Simulation summary

(010) Cs6MgSc4TiS12 surface (#10)
functional: r2SCAN meta-GGA
E_surf: 0.26 J/m²

(411) Ni8Pd surface (#139)
functional: r2SCAN meta-GGA
E_surf: 2.20 J/m²

(110) NiPd2Zn surface (#123)
functional: r2SCAN meta-GGA
E_surf: 1.48 J/m²

(001) Tl2Re3Cl18 surface (#1)
functional: r²SCAN+rVV10
remark: may be polar
E_surf: 0.19 J/m²